First-principles data

The etch step *HfBr + HBr(g) → *HfBr-Br + H (on 1 O) (HBr splitting its H-Br bond; once the site has reacted with 1 HBr) on clean amorphous HfO2 surface (1.19 nm² cell) was studied in RPBE//r2SCAN+rVV10 (remark: not checked against measurements; one patch of a glass that a learned potential made; other bonds change too), where its overall reaction energy of the same dissociative step from non-interacting reactants to the most stable final state found (which may not be bonded as written) equals 0.26 eV.